crystal	system	functional	remark	desorption energy [eV]
otherwise clean GaP(110)	reaction H* → H(g) (desorption of a radical) at a surface Ga atom, a neighbouring P bears nothing, 1.25 nm² cell	HSE06-D3(BJ)//r2SCAN+rVV10	not checked against measurements	1.42
otherwise adsorbate-free InAs(110) surface	reaction CH3* → CH3(g) (desorption of a radical) at a surface In atom, next to an unterminated As atom, 1.57 nm² supercell	rev-vdW-DF2//r2SCAN+rVV10	not checked against measurements	1.13
otherwise clean 2×2-reconstructed InP(111)A	reaction C2H5* → C2H5(g) (desorption of a radical) at a surface In atom, next to an unterminated P atom, 1.80 nm² supercell	rev-vdW-DF2//r2SCAN+rVV10	not checked against measurements; its electronic state is in doubt	0.99
otherwise clean InAs(110)	reaction Cl* → Cl(g) (desorption of a radical) at a surface In atom, a neighbouring As bears nothing, 1.57 nm² cell	rev-vdW-DF2//r2SCAN+rVV10	not checked against measurements	2.61